DFT results

In<sub>2</sub>TeSe (space group R3m, no. 160), sheet, 2 layers; PBE+D4; calculated minimum direct band gap: 0.904 eV
boron nitride (BN), sheet; hybrid DFT (HSE06); E<sub>vac</sub> − E<sub>CBM</sub>: 0.95 eV
ReMoS2Se2 (space group C2/m); PBE+D3(BJ); enthalpy of formation: -0.57 eV/atom
Y<sub>5</sub>Pb<sub>3</sub> (space group P6<sub>3</sub>/mcm, no. 193); DFT (r2SCAN); density of electronic states g(E) within roughly 0.4 eV on either side of the Fermi level: 0.558 states/eV per atom